Calculated properties

At the BLYP level, Cr2O3 [R-3c] (remark: without LO-TO splitting) shows a maximum zone-center phonon frequency (no LO-TO splitting) of 599 1/cm.